[r2SCAN] cubic ZnMn₄Se₈ in F-43m: plasma energy = 2.20 eV, root mean square (RMS) electron velocity on the Fermi surface = 3.35 ×10⁵ m/s, ρ0λ product = 37.8 ×10⁻¹⁶ Ω m², degree of spin polarization of the current = 100 %
[r2SCAN] monoclinic Y₂Mg₃Pd₂ in C2/m: plasma energy = 4.04 eV, root mean square (RMS) electron velocity on the Fermi surface = 5.36 ×10⁵ m/s, ρ0λ product = 17.1 ×10⁻¹⁶ Ω m², minimum plasma energy ħω_p = 3.31 eV, maximum plasma frequency = 4.56 eV, product of resistivity and electron mean free path along the most favourable axis = 13.7 ×10⁻¹⁶ Ω m²